Simulation summary

At the r2SCAN level, the Ti-Ru-Cu compound Ti2RuCu2 (#139) shows a bulk modulus of 186 GPa.
At the r2SCAN level, Ge2 Mo3 N2 (#187) shows a bulk modulus of 235 GPa.